First-principles data

compound & symmetry & system & theory & remark & result \\
\hline
CaC2 & I4/mmm & +2.4% biaxial strain in the (100) plane, other dimensions held & DFT-PBEsol & - & strain energy per atom 9.224 meV atom⁻¹; mean in-plane normal stress in the tension-positive convention 4.059 GPa \\
quicklime & - & [001] axis strained by +3%, remaining dimensions unchanged & PET-MAD-S 1.6+D3(BJ) (machine-learned potential) & - & strain energy per atom 7.679 meV atom⁻¹; uniaxial stress (tension positive) 5.672 GPa \\
rock-salt titanium monocarbide & - & biaxial ε_∥ = -0.8%, (110) plane & GFN1-xTB (tight binding) & - & strain energy per atom 1.903 meV atom⁻¹; mean in-plane normal stress in the tension-positive convention -4.053 GPa \\
titanium & #191 & uniaxially strained by -1% along [11̄00] & GFN1-xTB (tight binding) & - & strain energy per atom 0.721 meV atom⁻¹; uniaxial stress (tension positive) -1.713 GPa \\
β-cristobalite silicon dioxide & #122 & biaxial ε_∥ = +3%, (001) plane & BKS (force field) & doubtful: it relaxed to a cell whose proportions differ from the given one's by over 8% & strain energy per atom 12.67 meV atom⁻¹; mean in-plane normal stress in the tension-positive convention 3.970 GPa \\
ordered Mg₀.₇₅Zn₀.₂₅O & #139 & biaxial ε_∥ = +2.4%, (001) plane & PET-OMAD-S+D3(BJ) (machine-learned potential) & - & strain energy per atom 10.21 meV atom⁻¹; mean in-plane normal stress in the tension-positive convention 6.960 GPa \\
lithium carbodiimide & #139 & under +3.6% shear between [100] and [001] & WC & - & strain energy per atom 0.298 meV atom⁻¹; σ_shear 0.219 GPa \\
ordered Sn₀.₂₅Si₀.₇₅ & #42 & biaxial ε_∥ = +1%, (001) plane & MACE-MPA-0 (machine-learned potential) & - & strain energy per atom 1.396 meV atom⁻¹; mean in-plane normal stress in the tension-positive convention 0.876 GPa \\
cubic aluminium phosphide & - & biaxial ε_∥ = -0.8%, (110) plane & r²SCAN+D3(BJ) & - & strain energy per atom 1.517 meV atom⁻¹; mean in-plane normal stress in the tension-positive convention -1.544 GPa \\
cadmium telluride & - & [110] axis strained by +2.4%, remaining dimensions unchanged & MACE-MPA-0 (machine-learned potential) & - & strain energy per atom 3.437 meV atom⁻¹; uniaxial stress (tension positive) 1.233 GPa \\
ordered Ge₀.₅Si₀.₅C & #160 & biaxial ε_∥ = +3%, (0001) plane & optB88-vdW & - & strain energy per atom 28.68 meV atom⁻¹; mean in-plane normal stress in the tension-positive convention 12.02 GPa \\
graphite (C) & P63/mmc & -3% uniaxial strain along [11-20] & GFN1-xTB (tight binding) & - & strain energy per atom 26.68 meV atom⁻¹; uniaxial stress (tension positive) -34.11 GPa \\